Task: estimate the HSE06-D3(BJ)//r2SCAN+rVV10 result for a neutral N atom on Ge's site in Ge(110) surface covered with adsorbed hydrogen (surface supercell of 1.36 nm²) (remark: r2SCAN+rVV10 missed its lab check).
Answer: segregation energy from the sixth atomic layer to the third atomic layer (negative if favourable) -0.10 eV, segregation energy from the sixth atomic layer to the fourth atomic layer (negative if favourable) -0.04 eV and segregation energy from the sixth atomic layer to the top atomic layer, with that site's H gone to the gas as ½ H2 (negative if favourable) -1.84 eV